Calculated properties

the aqueous-phase reaction between NH2OH and SiH3(GeH3) forming GeH2(ONH2)(SiH3) and H2 (undissociated solutes at 1 mol L⁻¹ in pure water, no explicit solvent molecules) was studied in ωB97M-V/C-PCM//B3LYP-D4 (remark: checked against only a few measurements), where its reaction free energy at 25 °C equals 11.7 kJ mol⁻¹.

the solution-phase reaction HF + In(OH)2(NHInF2(H2O))(H2O) → In(OH)2(NH2)(H2O) + InF3(H2O) (H2O solvent) (undissociated solutes at 1 mol L⁻¹ in pure water, no explicit solvent molecules) was studied in ωB97M-V/C-PCM//B3LYP-D4 (remark: checked against only a few measurements), where its reaction free energy at 25 °C equals -13.7 kJ mol⁻¹.

Within ωB97M-V/SMD//B3LYP-D4, the aqueous reaction HCl + Ga(OH)2(NHGaF2(H2O))(H2O) → Ga(OH)2(NH2)(H2O) + GaF2Cl(H2O) (undissociated molecules at 1 mol/L in pure water, no explicit solvent) (remark: checked against only a few measurements) is found to have a reaction free energy at 25 °C of -61.5 kJ mol⁻¹ and an electronic energy change of the reaction of -49.8 kJ mol⁻¹.

Within PBE0-D3(BJ)/SMD//B3LYP-D4, the aqueous reaction S(O)2(OH)(OOH) + H16Si10 (SMILES [SiH2]1[SiH]2[SiH2][SiH]3[SiH2][SiH]1[SiH2][SiH]([SiH2]2)[SiH2]3) → H2SO4 + H16OSi10 (SMILES O[SiH]1[SiH]2[SiH2][SiH]3[SiH2][SiH]([SiH2]2)[SiH2][SiH]1[SiH2]3) (undissociated molecules at 1 mol/L in pure water, no explicit solvent) (remark: checked against only a few measurements) is found to have a reaction free energy at 25 °C of -417.0 kJ mol⁻¹.

Within r2SCAN-D4/SMD//B3LYP-D4, the aqueous reaction H2O + Si(OH)3(Si(GeH3)(SiH3)2) → Si(OH)4 + SiH(GeH3)(SiH3)2 (undissociated molecules at 1 mol/L in pure water, no explicit solvent) (remark: checked against only a few measurements) is found to have a reaction free energy at 25 °C of -110.4 kJ mol⁻¹.

the aqueous-phase reaction between H2O2 and AlCl2(AsH2)(H2O) forming H2O and AlCl2(OAsH2)(H2O) (undissociated solutes at 1 mol L⁻¹ in pure water, no explicit solvent molecules) was studied in ωB97M-V/C-PCM//B3LYP-D4 (remark: checked against only a few measurements), where its reaction free energy at 25 °C equals -381.1 kJ mol⁻¹.

the aqueous-phase reaction between HF and SiH2(OH)(GeH3) forming SiH2F(GeH3) and H2O (undissociated solutes at 1 mol L⁻¹ in pure water, no explicit solvent molecules) was studied in DLPNO-CCSD(T)/CBS//B3LYP-D4 plus ωB97M-V/SMD solvation (remark: checked against only a few measurements; the continuum hydrates HF too weakly), where its reaction free energy at 25 °C equals -31.5 kJ mol⁻¹.

Within r2SCAN-D4/SMD//B3LYP-D4, the aqueous reaction H3PO4 + Al(OH)2(NHAlF(OH)(H2O))(H2O) → P(O)(OH)2(OAlF(OH)(H2O)) + Al(OH)2(NH2)(H2O) (undissociated solutes at 1 mol L⁻¹ in pure water, no explicit solvent molecules) (remark: checked against only a few measurements) is found to have a reaction free energy at 25 °C of -67.4 kJ mol⁻¹.

the aqueous-phase reaction between HF and Hf(OH)3(NHHfF3) forming HfF4 and Hf(OH)3(NH2) (undissociated solutes at 1 mol L⁻¹ in pure water, no explicit solvent molecules) was studied in LC-ωPBE-D3(BJ)/SMD//B3LYP-D4 (remark: checked against only a few measurements; the continuum hydrates HF too weakly), where its reaction free energy at 25 °C equals -103.4 kJ mol⁻¹.

the solution-phase reaction HCl + Ga(OH)2(NHGaF(OH)(H2O))(H2O) → Ga(OH)2(NH2)(H2O) + GaFCl(OH)(H2O) (H2O solvent) (undissociated solutes at 1 mol L⁻¹ in pure water, no explicit solvent molecules) was studied in ωB97M-V/C-PCM//B3LYP-D4 (remark: checked against only a few measurements), where its reaction free energy at 25 °C equals -57.4 kJ mol⁻¹.

the solution-phase reaction Zr(OH)3(OZr(OH)3) + CH3COOH = Zr(OH)3(OC(O)(CH3)) + Zr(OH)4 (as written, in water) (undissociated solutes at 1 mol L⁻¹ in pure water, no explicit solvent molecules) was studied in ωB97M-V/C-PCM//B3LYP-D4 (remark: checked against only a few measurements), where its reaction free energy at 25 °C equals 13.1 kJ mol⁻¹.

Within r2SCAN-D4/SMD//B3LYP-D4, the aqueous-phase reaction between CH3C(O)OOH and SiF3(SiH2CH3) forming CH3COOH and SiF3(OSiH2CH3) (undissociated solutes at 1 mol L⁻¹ in pure water, no explicit solvent molecules) (remark: checked against only a few measurements) is found to have a reaction free energy at 25 °C of -532.9 kJ mol⁻¹.